Crystal, Method, Remark, log10 of the forward rate constant in s⁻¹ at 200 °C, log10 of the forward rate constant in s⁻¹ at 300 °C, log10 of the forward rate constant in s⁻¹ at 400 °C, log10 of the backward rate constant in site⁻¹ s⁻¹ at 300 °C and unit coverages
the reaction MoOBr2* → MoOBr* + Br* on Mo/Si-terminated tetragonal MoSi2(110), harmonic transition-state theory on optB88-vdW//rev-vdW-DF2, the same calculation in rev-vdW-DF2 missed its lab check on barriers, 4.9, 6.4, 7.4, 7.1